Computed values

[DD-RSH-CAM] alpha-AlF3 (R-3c), interstitial Ar (remark: a lower state may be missing; the carriers may be the host's own; a charge may not be stable; this method missed its lab check on levels): zero-phonon line for electron capture in charge state +1 = 11.77 eV, Franck–Condon shift for electron capture at charge +1 = 2.82 eV, mean phonon energy E_ph for capture of an electron by the +1 charge state = 69 meV, HR factor S, lower limit (e⁻ capture, charge state +1) = 41.0, classical barrier height E_b for radiationless electron capture at defect charge +1 = 7.10 eV, peak photon energy emitted if electron capture by the +1 charge state is radiative = 8.95 eV
[DD-RSH-CAM] magnesium aluminate spinel, point defect Ni_i (remark: a lower state may be missing; this method missed its lab check on levels): ZPL energy for hole capture by the +1 charge state = 6.45 eV, reorganisation energy λ for hole capture by a centre of charge +1 = 1.96 eV, average vibrational quantum for hole capture by a center of charge +1 = 68 meV, S (Huang–Rhys, lower bound) for h⁺ capture at q = +1 = 29.1, classical hole capture barrier from the configuration coordinate diagram (initial charge +1) = 2.56 eV, luminescence peak if a centre of charge +1 captures a hole radiatively = 4.48 eV
[HSE] ordered ZnSe0.25S0.75 (P-43m), point defect Pd_i, ordered alloy (remark: a lower state may be missing; this method missed its lab check on levels): zero-phonon line for electron capture in charge state +1 = 2.07 eV, Franck–Condon shift for electron capture at charge +1 = 0.73 eV, peak photon energy emitted if electron capture by the +1 charge state is radiative = 1.34 eV, emission FWHM at 300 K for electron capture in charge state +1 = 0.47 eV
[DD-RSH-CAM] ScAl7N8 (Cm), Pt on Al's site, an ordered alloy, on the 2a site with 4 N neighbours at a mean 1.91 Å: ZPL energy for hole capture by the -1 charge state = 3.09 eV, reorganisation energy λ for hole capture by a centre of charge -1 = 0.97 eV, average vibrational quantum for hole capture by a center of charge -1 = 50 meV, classical hole capture barrier from the configuration coordinate diagram (initial charge -1) = 1.15 eV, luminescence peak if a centre of charge -1 captures a hole radiatively = 2.11 eV, full width at half maximum of the emission band at 300 K for hole capture at charge -1 = 0.60 eV
[r2SCAN with HSE06 band edges] HfSiO4 (I41/amd), Au on Si's site: ZPL energy for hole capture by the -2 charge state = 3.63 eV, reorganisation energy λ for hole capture by a centre of charge -2 = 0.94 eV, average vibrational quantum for hole capture by a center of charge -2 = 64 meV, classical hole capture barrier from the configuration coordinate diagram (initial charge -2) = 1.94 eV, full width at half maximum of the emission band at 300 K for hole capture at charge -2 = 0.63 eV
[HSE] ordered GeSe0.25S0.75 (P-1), point defect Pd_Ge, ordered alloy, host site 2i (neighbors: 2 × S, 1 × Se, ⟨d⟩ = 2.48 Å): ZPL energy for hole capture by the -2 charge state = 0.95 eV, reorganisation energy λ for hole capture by a centre of charge -2 = 0.34 eV, average vibrational quantum for hole capture by a center of charge -2 = 18 meV, S (Huang–Rhys, lower bound) for h⁺ capture at q = -2 = 18.1, classical hole capture barrier from the configuration coordinate diagram (initial charge -2) = 0.28 eV, luminescence peak if a centre of charge -2 captures a hole radiatively = 0.61 eV
[DD-RSH-CAM] Aurivillius-phase strontium bismuth tantalate (Cmc21), point defect Ce_Sr (remark: not checked against measurements): zero-phonon line for electron capture in charge state +2 = 2.44 eV, Franck–Condon shift for electron capture at charge +2 = 1.30 eV, mean phonon energy E_ph for capture of an electron by the +2 charge state = 67 meV, HR factor S, lower limit (e⁻ capture, charge state +2) = 19.5, classical barrier height E_b for radiationless electron capture at defect charge +2 = 0.25 eV, peak photon energy emitted if electron capture by the +2 charge state is radiative = 1.14 eV